Formula, Symmetry, Case, Functional, Remark, Result
purple gold, #225, "point defect N_i, another low-energy site, N with 3 Al and 1 Au neighbors, 1.51 Å from the nearest ideal Al lattice position", r2SCAN+rVV10 on rescaled r2SCAN geometries, not checked against measurements, "energy above the r2SCAN ground-state configuration (N coordinated by 4 Al and 1 Au, ZPE not included) 0.09 eV"
tantalum mononitride, #187, "point defect C_i, another low-energy site, C takes the site of one N and kicks it out, C with 6 Ta neighbors and 0.03 Å from the nearest ideal N site, host N off-lattice", PBEsol on rescaled r2SCAN geometries, not checked against measurements, "relative energy (above r2SCAN's most stable site, which has C next to 1 N, host N displaced off the lattice sites; without zero-point energy) -0.03 eV"
wolfram, #223, "point defect H_i, other low-energy H position, CN = 4 (W), 1.75 Å to the nearest regular W lattice site", PBEsol on rescaled r2SCAN geometries, not checked against measurements, "relative energy E_rel with respect to the site most favoured by r2SCAN (H with 4 neighbouring W, no zero-point correction) 0.11 eV"
Ta2AlC, #194, "point defect H_i, alternative low-energy position, H with 3 Ta, 3 Al and 1 C neighbors, 2.09 Å from the closest Ta site of the perfect crystal", RPBE on rescaled r2SCAN geometries, not checked against measurements, "energy above the r2SCAN ground-state configuration (H coordinated by 3 Al and 2 Ta, ZPE not included) -0.01 eV"
Mo3Al, #223, "point defect O_i, another low-energy site, O with 1 Al and 2 Mo neighbors, 1.41 Å from the nearest ideal Al lattice position", r2SCAN, not checked against measurements, "energy above the r2SCAN ground-state configuration (O coordinated by 1 Al and 3 Mo, ZPE not included) 0.12 eV"
aluminium, #225, "point defect H_i, other low-energy H position, CN = 6 (Al), 1.99 Å to the nearest regular Al lattice site", r2SCAN+rVV10 on rescaled r2SCAN geometries, not checked against measurements, "relative energy E_rel with respect to the site most favoured by r2SCAN (H with 4 neighbouring Al, no zero-point correction) 0.11 eV"
niobium subnitride, #162, "point defect H_i, another low-energy site, H with 6 Nb and 2 N neighbors, 2.17 Å from the nearest ideal Nb lattice position", RPBE on rescaled r2SCAN geometries, not checked against measurements, "energy above the r2SCAN ground-state configuration (H coordinated by 6 Nb and 2 N, ZPE not included) 0.04 eV"
scandium trialuminide, #221, "point defect H_i, another low-energy site, H with 3 Al and 1 Sc neighbors, 1.72 Å from the nearest ideal Al lattice position", RPBE on rescaled r2SCAN geometries, not checked against measurements, "energy above the r2SCAN ground-state configuration (H coordinated by 2 Al and 2 Sc, ZPE not included) 0.00 eV"
RhSi, Pnma, "interstitial O, another low site, O next to 1 Si and 3 Rh, 1.20 Å from the nearest ideal Si site", RPBE on rescaled r2SCAN geometries, not checked against measurements, "energy above the r2SCAN ground-state configuration (O coordinated by 3 Si and 1 Rh, ZPE not included) 0.22 eV"
Ti2AlC, #194, "point defect H_i, another low-energy site, H with 3 Al and 2 Ti neighbors, 1.76 Å from the nearest ideal Al lattice position", RPBE on rescaled r2SCAN geometries, not checked against measurements, "energy above the r2SCAN ground-state configuration (H coordinated by 1 Al and 3 Ti, ZPE not included) 0.20 eV"
dinickel silicide, #62, "point defect H_i, another low-energy site, H with 3 Ni and 2 Si neighbors, 1.58 Å from the nearest ideal Ni lattice position", r2SCAN+rVV10 on rescaled r2SCAN geometries, not checked against measurements, "energy above the r2SCAN ground-state configuration (H coordinated by 5 Ni and 1 Si, ZPE not included) 0.25 eV"
iridium, #225, "point defect H_i, other low-energy H position, CN = 4 (Ir), 1.67 Å to the nearest regular Ir lattice site", r2SCAN+rVV10 on rescaled r2SCAN geometries, not checked against measurements, "relative energy E_rel with respect to the site most favoured by r2SCAN (H with 6 neighbouring Ir, no zero-point correction) 0.20 eV"
CuAl2, I4/mcm, "interstitial P, another low site, P next to 5 Al and 2 Cu, host Al displaced off the lattice sites, 1.54 Å from the nearest ideal Al site", r2SCAN+rVV10 on rescaled r2SCAN geometries, not checked against measurements, "relative energy E_rel with respect to the site most favoured by r2SCAN (P with 4 neighbouring Al, no zero-point correction) 0.07 eV"
titanium disilicide, #63, "point defect H_i, another low-energy site, H with 2 Si and 2 Ti neighbors, 1.56 Å from the nearest ideal Si lattice position", PBEsol on rescaled r2SCAN geometries, not checked against measurements, "energy above the r2SCAN ground-state configuration (H coordinated by 2 Si and 2 Ti, ZPE not included) 0.05 eV"